crystal & space group & functional & result \\
\hline
Hf$_{2}$N$_{2}$O & P1 & r2SCAN + spin-orbit coupling & valence spin splitting 12 meV; conduction spin splitting 0.00 meV; conduction spin splitting coefficient α 0.08 eV Å \\
NaTlIn2Br4 & P2/m & r2SCAN + spin-orbit coupling & valence spin splitting 0.00 meV; valence spin splitting coefficient α 0.00 eV Å; conduction spin splitting 0.00 meV; conduction spin splitting coefficient α 0.00 eV Å \\
La$_{2}$Se$_{4}$Zn & P2$_{1}$/m & r2SCAN + spin-orbit coupling & valence spin splitting 0.00 meV; valence spin splitting coefficient α 0.00 eV Å; conduction spin splitting 0.00 meV; conduction spin splitting coefficient α 0.00 eV Å \\
HRbS & P2$_{1}$/m & r2SCAN + spin-orbit coupling & valence spin splitting 0.00 meV; valence spin splitting coefficient α 0.00 eV Å; conduction spin splitting 0.00 meV; conduction spin splitting coefficient α 0.00 eV Å \\
Cs$_{3}$S$_{2}$TaTe$_{2}$ & Fmm2 & r2SCAN + spin-orbit coupling & valence spin splitting 17 meV; valence spin splitting coefficient α 0.10 eV Å; conduction spin splitting 10 meV; conduction spin splitting coefficient α 0.25 eV Å \\
andalusite (Al$_{2}$O$_{5}$Si) & - & r2SCAN + spin-orbit coupling & valence spin splitting 0.00 meV; valence spin splitting coefficient α 0.00 eV Å; conduction spin splitting 0.00 meV; conduction spin splitting coefficient α 0.00 eV Å \\
Cl$_{3}$La$_{5}$O$_{10}$Se$_{2}$ & C2/m & r2SCAN + spin-orbit coupling & valence spin splitting 0.00 meV; valence spin splitting coefficient α 0.00 eV Å; conduction spin splitting 0.00 meV; conduction spin splitting coefficient α 0.00 eV Å \\
RbHC4O4Cl6 & C2/c & r2SCAN + spin-orbit coupling & valence spin splitting 0.00 meV; valence spin splitting coefficient α 0.00 eV Å; conduction spin splitting 0.00 meV; conduction spin splitting coefficient α 0.00 eV Å \\
Ga$_{11}$La$_{6}$NbO$_{28}$ & C2 & r2SCAN + spin-orbit coupling & valence spin splitting 27 meV; valence spin splitting coefficient α 0.13 eV Å; conduction spin splitting 0.00 meV \\
K10O3I4 & I4/mmm & r2SCAN + spin-orbit coupling & valence spin splitting 0.00 meV; valence spin splitting coefficient α 0.00 eV Å; conduction spin splitting 0.00 meV; conduction spin splitting coefficient α 0.00 eV Å \\
NbO$_{6}$Ra$_{2}$Rh & Fm$\bar{3}$m & r2SCAN + spin-orbit coupling & valence spin splitting 0.00 meV; valence spin splitting coefficient α 0.00 eV Å; conduction spin splitting 0.00 meV; conduction spin splitting coefficient α 0.00 eV Å \\
In$_{5}$S$_{7}$Tl & P2$_{1}$/m & r2SCAN + spin-orbit coupling & valence spin splitting 0.00 meV; valence spin splitting coefficient α 0.00 eV Å; conduction spin splitting 0.00 meV; conduction spin splitting coefficient α 0.00 eV Å \\